Calculated properties

Within r2SCAN with HSE06 band edges, Ti_{Li} in Li2Ti6O13 (space group C2/m, No. 12) is found to have a zero phonon line (hole capture at charge +2) of 2.37 eV, a relaxation energy (hole capture at charge +2) of 0.94 eV, a mean phonon energy (hole capture at charge +2) of 79 meV, a classical barrier to nonradiative capture (hole capture at charge +2) of 0.55 eV, an emission peak if radiative (hole capture at charge +2) of 1.43 eV and an emission width at 300 K (hole capture at charge +2) of 0.67 eV.

As_{Ga} in GaAs was studied in HSE06, where its zero phonon line (hole capture at charge 0) equals 0.81 eV, its relaxation energy (hole capture at charge 0) equals 0.19 eV, its mean phonon energy (hole capture at charge 0) equals 25 meV, its emission peak if radiative (hole capture at charge 0) equals 0.62 eV and its emission width at 300 K (hole capture at charge 0) equals 0.24 eV.

Within r2SCAN with HSE06 band edges, Ti_{Al} in Ba3AlF9 (space group Pnma, No. 62) is found to have a zero phonon line (hole capture at charge 0) of 4.94 eV, a classical barrier to nonradiative capture (hole capture at charge 0) of 1.40 eV and an emission peak if radiative (hole capture at charge 0) of 3.16 eV.

N_{Al} in Ca3AlN3 (space group P2_1/c, No. 14) was studied in r2SCAN with HSE06 band edges, where its zero phonon line (hole capture at charge +1) equals 1.83 eV, its relaxation energy (hole capture at charge +1) equals 0.71 eV, its mean phonon energy (hole capture at charge +1) equals 78 meV, its lower bound on the Huang Rhys factor (hole capture at charge +1) equals 9.1, its classical barrier to nonradiative capture (hole capture at charge +1) equals 0.44 eV and its emission peak if radiative (hole capture at charge +1) equals 1.12 eV.

Cr on Zn's site in ZnInGaO4 (space group R3m) was studied in r2SCAN with HSE06 band edges, where its zero phonon line (electron capture at charge +3) equals 2.29 eV, its relaxation energy (electron capture at charge +3) equals 0.91 eV, its mean phonon energy (electron capture at charge +3) equals 75 meV, its lower bound on the Huang Rhys factor (electron capture at charge +3) equals 12.2, its classical barrier to nonradiative capture (electron capture at charge +3) equals 0.53 eV and its emission peak if radiative (electron capture at charge +3) equals 1.39 eV.

Within r2SCAN with HSE06 band edges, Ba on Au's site in BaSr4Au2O8 (space group I4/mmm) (remark: further charges may be stable) is found to have a zero phonon line (electron capture at charge 0) of 1.63 eV, a relaxation energy (electron capture at charge 0) of 0.71 eV, a mean phonon energy (electron capture at charge 0) of 46 meV, a lower bound on the Huang Rhys factor (electron capture at charge 0) of 15.6, a classical barrier to nonradiative capture (electron capture at charge 0) of 0.29 eV and an emission peak if radiative (electron capture at charge 0) of 0.91 eV.

Vanadium replacing hafnium in Hf3GeO8 (space group I-42m, No. 121) (Wyck. 4d, x/a = 0, y/b = 0.5, z/c = 0.25) was studied in r2SCAN with HSE06 band edges, where its zero phonon line (electron capture at charge 0) equals 3.19 eV, its relaxation energy (electron capture at charge 0) equals 1.18 eV, its mean phonon energy (electron capture at charge 0) equals 75 meV, its lower bound on the Huang Rhys factor (electron capture at charge 0) equals 15.8, its classical barrier to nonradiative capture (electron capture at charge 0) equals 0.86 eV and its emission peak if radiative (electron capture at charge 0) equals 2.01 eV.

Within DD-RSH-CAM, interstitial H in zircon-type ScVO4 (space group I41/amd) (remark: further charges may be stable) is found to have a zero phonon line (hole capture at charge 0) of 3.40 eV, a relaxation energy (hole capture at charge 0) of 1.51 eV and a lower bound on the Huang Rhys factor (hole capture at charge 0) of 17.3.

Within r2SCAN+rVV10 with HSE06 band edges, Ti on Mo's site in 2H-MoS2 (space group P63/mmc) is found to have a zero phonon line (hole capture at charge -2) of 0.81 eV, a relaxation energy (hole capture at charge -2) of 0.01 eV, an emission peak if radiative (hole capture at charge -2) of 0.79 eV and an emission width at 300 K (hole capture at charge -2) of 0.06 eV.

Within r2SCAN with HSE06 band edges, Mn on Sn's site in Sn2O(SO4) (space group P-421c) (site 8e at 0.01 0.16 0.13) (remark: further charges may be stable) is found to have a zero phonon line (electron capture at charge +1) of 3.24 eV, a relaxation energy (electron capture at charge +1) of 1.57 eV, a mean phonon energy (electron capture at charge +1) of 64 meV, a classical barrier to nonradiative capture (electron capture at charge +1) of 0.45 eV, an emission peak if radiative (electron capture at charge +1) of 1.67 eV and an emission width at 300 K (electron capture at charge +1) of 0.81 eV.

V_{O} in Hf3SnO8 (space group P2, No. 3) (2e (0.23, 0.92, 0.33)) was studied in r2SCAN with HSE06 band edges (remark: further charges may be stable), where its zero phonon line (hole capture at charge 0) equals 2.79 eV.

Within r2SCAN with HSE06 band edges, C on O's site in Ag2Mo2O7 (space group P-1) (site 2i at 0.14 0.75 0.84) is found to have a zero phonon line (hole capture at charge +3) of 1.55 eV, a relaxation energy (hole capture at charge +3) of 0.69 eV, a mean phonon energy (hole capture at charge +3) of 51 meV, a classical barrier to nonradiative capture (hole capture at charge +3) of 0.26 eV, an emission peak if radiative (hole capture at charge +3) of 0.85 eV and an emission width at 300 K (hole capture at charge +3) of 0.51 eV.

Within r2SCAN with HSE06 band edges, Gd_{Sr} in Sr6ScAl(BO3)6 (space group R-3, No. 148) is found to have a zero phonon line (hole capture at charge 0) of 5.69 eV, a relaxation energy (hole capture at charge 0) of 1.90 eV, a mean phonon energy (hole capture at charge 0) of 85 meV, a classical barrier to nonradiative capture (hole capture at charge 0) of 1.90 eV, an emission peak if radiative (hole capture at charge 0) of 3.79 eV and an emission width at 300 K (hole capture at charge 0) of 0.98 eV.

Within HSE06, Y_{Si} in beta-Si3N4 (space group P6_3/m, No. 176) is found to have a zero phonon line (electron capture at charge 0) of 5.12 eV, a relaxation energy (electron capture at charge 0) of 2.06 eV, an emission peak if radiative (electron capture at charge 0) of 3.06 eV and an emission width at 300 K (electron capture at charge 0) of 0.93 eV.

Al_{i} in GaAlP2 (space group P-4m2, No. 115) was studied in r2SCAN with HSE06 band edges (remark: further charges may be stable), where its zero phonon line (electron capture at charge +3) equals 1.39 eV, its relaxation energy (electron capture at charge +3) equals 0.07 eV, its emission peak if radiative (electron capture at charge +3) equals 1.32 eV and its emission width at 300 K (electron capture at charge +3) equals 0.15 eV.

Within r2SCAN with HSE06 band edges, Nb_{Zr} in Ag2Zr(SeO3)2F2 (space group Cmce, No. 64) (remark: further charges may be stable) is found to have a zero phonon line (hole capture at charge -1) of 2.29 eV.

Mg on Ge's site in GeO (space group Pca21) was studied in r2SCAN+rVV10 with HSE06 band edges (remark: further charges may be stable), where its zero phonon line (hole capture at charge -2) equals 1.89 eV, its relaxation energy (hole capture at charge -2) equals 0.56 eV, its mean phonon energy (hole capture at charge -2) equals 37 meV, its emission peak if radiative (hole capture at charge -2) equals 1.33 eV and its emission width at 300 K (hole capture at charge -2) equals 0.43 eV.

Bi_{i} in Sr2Bi2O7 (space group Imma, No. 74) was studied in r2SCAN with HSE06 band edges, where its zero phonon line (hole capture at charge +4) equals 0.93 eV, its relaxation energy (hole capture at charge +4) equals 0.33 eV, its mean phonon energy (hole capture at charge +4) equals 57 meV, its lower bound on the Huang Rhys factor (hole capture at charge +4) equals 5.7, its classical barrier to nonradiative capture (hole capture at charge +4) equals 0.28 eV and its emission peak if radiative (hole capture at charge +4) equals 0.61 eV.

Hf_{Al} in α-Al2O3 was studied in r2SCAN with HSE06 band edges, where its zero phonon line (hole capture at charge 0) equals 6.82 eV, its relaxation energy (hole capture at charge 0) equals 1.12 eV, its mean phonon energy (hole capture at charge 0) equals 89 meV, its lower bound on the Huang Rhys factor (hole capture at charge 0) equals 12.5, its classical barrier to nonradiative capture (hole capture at charge 0) equals 7.28 eV and its emission peak if radiative (hole capture at charge 0) equals 5.70 eV.

Within r2SCAN with HSE06 band edges, V_{O} in double perovskite Ba2InNbO6 (remark: further charges may be stable) is found to have a zero phonon line (hole capture at charge 0) of 3.08 eV, a relaxation energy (hole capture at charge 0) of 1.28 eV, a mean phonon energy (hole capture at charge 0) of 45 meV, a lower bound on the Huang Rhys factor (hole capture at charge 0) of 28.1, a classical barrier to nonradiative capture (hole capture at charge 0) of 0.64 eV and an emission peak if radiative (hole capture at charge 0) of 1.80 eV.

Re_{B} in hexagonal BN was studied in r2SCAN+rVV10 with HSE06 band edges, where its zero phonon line (electron capture at charge +1) equals 3.24 eV, its relaxation energy (electron capture at charge +1) equals 0.45 eV, its mean phonon energy (electron capture at charge +1) equals 107 meV, its emission peak if radiative (electron capture at charge +1) equals 2.79 eV and its emission width at 300 K (electron capture at charge +1) equals 0.53 eV.

Zr_{La} in LaYZn2As2O2 (space group P4mm, No. 99) was studied in r2SCAN with HSE06 band edges (remark: further charges may be stable), where its zero phonon line (hole capture at charge 0) equals 1.34 eV, its relaxation energy (hole capture at charge 0) equals 0.31 eV, its mean phonon energy (hole capture at charge 0) equals 51 meV, its emission peak if radiative (hole capture at charge 0) equals 1.03 eV and its emission width at 300 K (hole capture at charge 0) equals 0.34 eV.

Vanadium replacing zirconium in Zr5Ti7O24 (space group Pc, No. 7) (on the 2a site, fractional coordinates 0, 0.08, 0) was studied in r2SCAN with HSE06 band edges (remark: further charges may be stable; Its formation energy is below zero at every Fermi level, so either the crystal takes up this defect in bulk, or a competing phase that would limit it isn't listed), where its zero phonon line (hole capture at charge 0) equals 2.88 eV.

Within r2SCAN with HSE06 band edges, O vacancy in cubic Y2O3 (space group Ia-3) (remark: further charges may be stable) is found to have a zero phonon line (hole capture at charge +1) of 2.97 eV.